Calculations on tetragonal BeCdO₂ (#122) with DFT-r2SCAN yield a formation energy of -2.03 eV per atom.

With DFT (LDA), we obtain for MgZnSe2 (I-42d) a volume of 23.4 Å³ per atom.

Calculations on cubic Ti₃Ni (#223) with DFT (LDA) yield a density of states within about 0.2 eV of the Fermi level of 1.348 states/eV per atom.

Calculations on Heusler FeCo₂Ge (#225) (biaxially strained by -2% in the (110) plane) with PBEsol+DMFT yield a largest lasting moment of a d shell in the paramagnet of 2.528 μB and a largest instantaneous moment of a d shell of 2.727 μB.

Calculations on CaZnBiSb (I4/mmm) with r²SCAN+SOC (remark: doubtful: it includes the strain energy of another functional's geometry) yield a formation energy of -0.53 eV per atom.

With DFT (LDA), we obtain for orthorhombic Ca₂MnSe₃ (#63) (antiferromagnetic order between adjacent (001) planes) a largest spin moment on one atom of 3.970 μB.

With HSE12s, we obtain for trigonal La₂SnBr₂ (#164) a theoretical smallest direct gap of 0.646 eV.

With DFT-r2SCAN, we obtain for Zr3S4Te2 (C2/m) a density of states within about 0.2 eV of the Fermi level of 0.125 states/eV per atom.

With DFT-PBEsol, we obtain for triclinic CoRh₃Sb₄P₄ (#1) a volume of 17.6 Å³ per atom.

As measured, unstrained Nb3B2 (tetragonal, P4/mbm) has a = 6.185, c = 3.28 Å and a density of 7.95 g/cm³ (theoretical density from lattice). Calculations on tetragonal Nb₃B₂ (#127) (uniaxial strain ε = +3% along [110]) with DFT-r2SCAN yield a lattice constant a of 6.276 Å, a lattice constant c of 3.273 Å, a density of 7.744 g/cm³, a mean distance to the nearest neighbour of 2.240 Å, a shortest distance from Nb to its first shell of neighbours of 2.447 Å and a longest distance from Nb to its first shell of neighbours of 2.859 Å.

Calculations on orthorhombic GaSF (#38) with HSE06+D3 yield a theoretical band gap of 3.42 eV.

With DFT-r2SCAN, we obtain for tetragonal Mo₂NbGe₂ (#127) a formation energy of -0.08 eV per atom.

Calculations on PtAl4Ga (P4/mmm) with r²SCAN+SOC yield a volume of 17.6 Å³ per atom.

With DFT-r2SCAN, we obtain for tetragonal LiAgSr₂Te₂F₂ (#115) a mean electron effective mass of 0.27 electron masses.

With DFT-PBEsol, we obtain for tetragonal Sc₃CoPt₂ (#123) (biaxially strained by -0.75% in the (001) plane) (remark: doubtful) a spin polarisation near the Fermi level of 0.70 % and a largest spin moment on one atom of 0.631 μB.

Calculations on B1 AlN (uniaxial strain ε = -2% along [110]) with DFT-HSE06 (remark: doubtful) yield a mean electron effective mass of 0.38 electron masses.

With WC, we obtain for ZnP2 (R3m) a density of states within about 0.2 eV of the Fermi level of 0.322 states/eV per atom and a mean Fermi velocity of 9.485 10⁵ m/s.

With rVV10, we obtain for triclinic C₆H₁₂N₂PdS₄ (#2) (biaxially strained by -2% in the (100) plane) a volume of 11.0 Å³ per atom.

With DFT-r2SCAN, we obtain for HgBeS2 (R3m) a lowest optical phonon at the zone centre (negative if imaginary) of 55.24 cm⁻¹.

Calculations on tetragonal NpGa₆ (#123) with DFT-r2SCAN (remark: doubtful: it includes the strain energy of another functional's geometry) yield a formation energy of 0.42 eV per atom.

With SevenNet-l3i5 (machine-learned potential), we obtain for double perovskite Sr₂AlTaO₆ (uniaxial strain ε = +2% along [110]) a volume of 12.3 Å³ per atom.

With DFT-r2SCAN, we obtain for Pb3SnS3Te (Amm2) a volume of 28.3 Å³ per atom.

Calculations on monoclinic Mn₂GeBr₆ (#12) with DFT-HSE06 yield a net magnetic moment of 1.11 μB per atom.

With DFT-r2SCAN, we obtain for cubic TiNbZn₄ (#216) (biaxially strained by -1.5% in the (001) plane) a density of 7.713 g/cm³, a mean distance to the nearest neighbour of 2.602 Å, a shortest distance from Nb to its first shell of neighbours of 2.896 Å, a longest distance from Nb to its first shell of neighbours of 3.042 Å and a strain normal to the (001) plane of 1.095 %.